First-principles data

1. rock-salt HfN (Fm-3m): r²SCAN+rVV10 ρλ figure of merit 6.5 10⁻¹⁶ Ω m², best-axis ρλ product 6.5 10⁻¹⁶ Ω m², resistivity–mean free path product along the least favorable axis 6.5 10⁻¹⁶ Ω m², transport spin polarisation Pt (negative for minority spin) 0.00 %
2. tetragonal La2ScSi2 (P4/mbm): r²SCAN ρλ figure of merit 25.9 10⁻¹⁶ Ω m², best-axis ρλ product 25.1 10⁻¹⁶ Ω m², resistivity–mean free path product along the least favorable axis 27.6 10⁻¹⁶ Ω m², transport spin polarisation Pt (negative for minority spin) 0.00 %
3. hexagonal GaMnNi: r²SCAN ρλ figure of merit 9.7 10⁻¹⁶ Ω m², best-axis ρλ product 8.4 10⁻¹⁶ Ω m², resistivity–mean free path product along the least favorable axis 10.4 10⁻¹⁶ Ω m², transport spin polarisation Pt (negative for minority spin) 37 %
4. orthorhombic BTa4Te8 (Pbam): r²SCAN+rVV10 ρλ figure of merit 61.2 10⁻¹⁶ Ω m², best-axis ρλ product 26.6 10⁻¹⁶ Ω m², resistivity–mean free path product along the least favorable axis 216.3 10⁻¹⁶ Ω m², transport spin polarisation Pt (negative for minority spin) 0.00 %
5. rock-salt NTi: r²SCAN ρλ figure of merit 6.0 10⁻¹⁶ Ω m², best-axis ρλ product 6.0 10⁻¹⁶ Ω m², resistivity–mean free path product along the least favorable axis 6.0 10⁻¹⁶ Ω m², transport spin polarisation Pt (negative for minority spin) 0.00 %
6. cubic Ag2AlLi (Fm-3m): r²SCAN+rVV10 ρλ figure of merit 8.7 10⁻¹⁶ Ω m², best-axis ρλ product 8.7 10⁻¹⁶ Ω m², resistivity–mean free path product along the least favorable axis 8.7 10⁻¹⁶ Ω m², transport spin polarisation Pt (negative for minority spin) 0.00 %
7. tetragonal IrLaSi3 (I4mm): r²SCAN ρλ figure of merit 19.2 10⁻¹⁶ Ω m², best-axis ρλ product 17.9 10⁻¹⁶ Ω m², resistivity–mean free path product along the least favorable axis 20.0 10⁻¹⁶ Ω m², transport spin polarisation Pt (negative for minority spin) 0.00 %
8. NbGe (P213): r²SCAN ρλ figure of merit 17.1 10⁻¹⁶ Ω m², best-axis ρλ product 17.1 10⁻¹⁶ Ω m², resistivity–mean free path product along the least favorable axis 17.1 10⁻¹⁶ Ω m², transport spin polarisation Pt (negative for minority spin) 0.00 %
9. monoclinic N6Sc5Ti (C2/m): r²SCAN ρλ figure of merit 21.7 10⁻¹⁶ Ω m², best-axis ρλ product 19.4 10⁻¹⁶ Ω m², resistivity–mean free path product along the least favorable axis 23.3 10⁻¹⁶ Ω m², transport spin polarisation Pt (negative for minority spin) 0.00 %
10. Pt5B2 (C2/c): r²SCAN ρλ figure of merit 12.1 10⁻¹⁶ Ω m², best-axis ρλ product 10.7 10⁻¹⁶ Ω m², resistivity–mean free path product along the least favorable axis 13.5 10⁻¹⁶ Ω m², transport spin polarisation Pt (negative for minority spin) 0.00 %
11. tetragonal Ge5Mn3 (P-4n2): r²SCAN ρλ figure of merit 25.7 10⁻¹⁶ Ω m², best-axis ρλ product 19.8 10⁻¹⁶ Ω m², resistivity–mean free path product along the least favorable axis 30.3 10⁻¹⁶ Ω m², transport spin polarisation Pt (negative for minority spin) -3 %
12. β-BMn: r²SCAN ρλ figure of merit 24.5 10⁻¹⁶ Ω m², best-axis ρλ product 23.7 10⁻¹⁶ Ω m², resistivity–mean free path product along the least favorable axis 26.3 10⁻¹⁶ Ω m², transport spin polarisation Pt (negative for minority spin) -26 %
13. L12 FeNi3 (Pm-3m): r²SCAN ρλ figure of merit 8.2 10⁻¹⁶ Ω m², best-axis ρλ product 8.2 10⁻¹⁶ Ω m², resistivity–mean free path product along the least favorable axis 8.2 10⁻¹⁶ Ω m², transport spin polarisation Pt (negative for minority spin) 71 %
14. MoZnAl2 (I4/mmm): r²SCAN ρλ figure of merit 68.6 10⁻¹⁶ Ω m², best-axis ρλ product 66.0 10⁻¹⁶ Ω m², resistivity–mean free path product along the least favorable axis 74.4 10⁻¹⁶ Ω m², transport spin polarisation Pt (negative for minority spin) 0.00 %